DFT results

According to r²SCAN, the 2p core orbital of titanium in titanium arsenide (TiAs) [No. 194] (reference: titanium, in space group 194) has a core-electron binding energy (CEBE) measured from the Fermi level of 454.38 eV, a core-level shift of 0.58 eV, an initial-state component of the XPS chemical shift of 0.77 eV and a BE shift due to core-hole screening of -0.20 eV. At the r²SCAN level, the 2p core orbital of aluminum in Nb3Al2C [No. 213] (reference: aluminium, in space group 225) shows a core-electron binding energy (CEBE) measured from the Fermi level of 72.15 eV, a core-level shift of -0.55 eV, an initial-state component of the XPS chemical shift of -0.88 eV and a BE shift due to core-hole screening of 0.33 eV. At the r²SCAN level, the Ge 3d core level of A15 V3Ge [Pm-3n] (reference: germanium, in space group 227) shows a core-electron binding energy (CEBE) measured from the Fermi level of 28.15 eV, a core-level shift of -1.21 eV, an initial-state component of the XPS chemical shift of -0.97 eV and a BE shift due to core-hole screening of -0.24 eV. At the r²SCAN level, the 3d core orbital of arsenic in Ni4SnAs3 [No. 44] (reference: arsenic, in space group 166) shows a core-electron binding energy (CEBE) measured from the Fermi level of 40.95 eV, a core-level shift of -0.75 eV, an initial-state component of the XPS chemical shift of -0.45 eV and a BE shift due to core-hole screening of -0.30 eV. At the r²SCAN level, the 2p core orbital of titanium in Ni3Ti-type TiPd3 (reference: titanium, in space group 194) shows a core-electron binding energy (CEBE) measured from the Fermi level of 455.15 eV, a core-level shift of 1.35 eV, an initial-state component of the XPS chemical shift of 1.54 eV and a BE shift due to core-hole screening of -0.18 eV. According to r²SCAN, the 2p core orbital of calcium in C12A7 electride (Ca6Al7O16) [No. 220] (reference: calcium, in space group 225) has a core-electron binding energy (CEBE) measured from the Fermi level of 346.99 eV, a core-level shift of 0.79 eV, an initial-state component of the XPS chemical shift of -0.14 eV and a BE shift due to core-hole screening of 0.94 eV. At the r²SCAN level, the 4f core orbital of platinum in Ni3PtSi4 [No. 11] (reference: platinum, in space group 225) shows a core-electron binding energy (CEBE) measured from the Fermi level of 73.12 eV, a core-level shift of 2.05 eV, an initial-state component of the XPS chemical shift of 1.26 eV and a BE shift due to core-hole screening of 0.79 eV. At the r²SCAN level, the 1s core orbital of nitrogen in Ti7SiN8 [No. 225] (reference: TiN, in space group 225) shows a core-electron binding energy (CEBE) measured from the Fermi level of 397.27 eV, a core-level shift of 0.10 eV, an initial-state component of the XPS chemical shift of -0.03 eV and a BE shift due to core-hole screening of 0.13 eV. According to HSE, the 1s core orbital of fluorine in BaAlGeF [No. 129] has a core-electron binding energy (CEBE) measured from the Fermi level of 683.73 eV. According to r²SCAN, the 3d core orbital of tellurium in Nb5Te4 [No. 87] (reference: NiTe2, in space group 164) has a core-electron binding energy (CEBE) measured from the Fermi level of 573.49 eV, a core-level shift of 0.87 eV, an initial-state component of the XPS chemical shift of 0.34 eV and a BE shift due to core-hole screening of 0.53 eV. At the r²SCAN level, the Sn 3d core level of SnGe [F-43m] (reference: white tin, in space group 141) shows a core-electron binding energy (CEBE) measured from the Fermi level of 485.31 eV, a core-level shift of 0.41 eV, an initial-state component of the XPS chemical shift of 0.14 eV and a BE shift due to core-hole screening of 0.27 eV. According to r²SCAN, the Ga 2p core level of Ru2VGa [Fm-3m] (reference: gallium, in space group 64) has a core-electron binding energy (CEBE) measured from the Fermi level of 1116.17 eV, a core-level shift of -0.23 eV, an initial-state component of the XPS chemical shift of -0.50 eV and a BE shift due to core-hole screening of 0.26 eV. At the HSE level, the 3d5/2 core orbital of tin in Y2AuSn [No. 38] shows a core-electron binding energy (CEBE) measured from the Fermi level of 481.67 eV. According to r²SCAN, the Ge 3d core level of Ca2PtGe3 [P6/mmm] (reference: germanium, in space group 227) has a core-electron binding energy (CEBE) measured from the Fermi level of 28.70 eV, a core-level shift of -0.66 eV, an initial-state component of the XPS chemical shift of -0.37 eV and a BE shift due to core-hole screening of -0.29 eV. According to HSE, the La 3d5/2 core level of rock-salt LaP [Fm-3m] (remark: The crystal has few states at the Fermi level, so the lifted electron may raise that level in the supercell, and the energy with it. In r2SCAN such crystals' lines lay up to 0.8 eV above those with the electron taken out) has a core-electron binding energy (CEBE) measured from the Fermi level of 826.73 eV. At the r²SCAN level, the 3d core orbital of tellurium in Ti5Te4 [No. 87] (reference: NiTe2, in space group 164) shows a core-electron binding energy (CEBE) measured from the Fermi level of 572.91 eV, a core-level shift of 0.29 eV, an initial-state component of the XPS chemical shift of -0.35 eV and a BE shift due to core-hole screening of 0.65 eV. According to HSE, the Sr 3d5/2 core level of SrAl2Ge2 [P-3m1] (remark: The crystal has few states at the Fermi level, so the lifted electron may raise that level in the supercell, and the energy with it. In r2SCAN such crystals' lines lay up to 0.8 eV above those with the electron taken out) has a core-electron binding energy (CEBE) measured from the Fermi level of 132.51 eV. According to r²SCAN, the 3d core orbital of arsenic in Sc5AsSe4 [No. 71] (reference: arsenic, in space group 166) has a core-electron binding energy (CEBE) measured from the Fermi level of 40.62 eV, a core-level shift of -1.08 eV, an initial-state component of the XPS chemical shift of -1.18 eV and a BE shift due to core-hole screening of 0.10 eV. According to r²SCAN, the 4f core orbital of iridium in A15 Ti3Ir (reference: iridium, in space group 225) has a core-electron binding energy (CEBE) measured from the Fermi level of 60.14 eV, a core-level shift of -0.66 eV, an initial-state component of the XPS chemical shift of -0.87 eV and a BE shift due to core-hole screening of 0.21 eV. According to r²SCAN, the 4f core orbital of bismuth in Bi2SbTe3 [No. 164] (reference: bismuth, in space group 166) has a core-electron binding energy (CEBE) measured from the Fermi level of 158.10 eV, a core-level shift of 1.10 eV, an initial-state component of the XPS chemical shift of 1.08 eV and a BE shift due to core-hole screening of 0.02 eV. At the r²SCAN level, the Al 2p core level of AlTa7N8 [Fm-3m] (reference: aluminium, in space group 225) shows a core-electron binding energy (CEBE) measured from the Fermi level of 74.15 eV, a core-level shift of 1.45 eV, an initial-state component of the XPS chemical shift of 1.02 eV and a BE shift due to core-hole screening of 0.44 eV. According to HSE, the 4f7/2 core orbital of platinum in PtTe [No. 166] has a core-electron binding energy (CEBE) measured from the Fermi level of 70.54 eV. At the r²SCAN level, the Cr 2p core level of Cr3IrN [Pm-3m] (reference: chromium, in space group 229) shows a core-electron binding energy (CEBE) measured from the Fermi level of 573.49 eV, a core-level shift of -0.77 eV, an initial-state component of the XPS chemical shift of -0.55 eV and a BE shift due to core-hole screening of -0.21 eV. At the HSE level, the 2p3/2 core orbital of manganese in AgMnIn4S8 [No. 160] shows a core-electron binding energy (CEBE) measured from the Fermi level of 638.04 eV.